Calculations on [Ag(NO3)(OH)]⁻(aq) (linear, singlet, ligand bound by 1 O; ligand, in any protonation state: nitrate) with ωB97M-V/SMD//B3LYP-D4 with no outer waters yield a ligand O–Ag Wiberg bond order of 0.19 and a WBI of the Ag–O(hydroxide) bond of 0.33.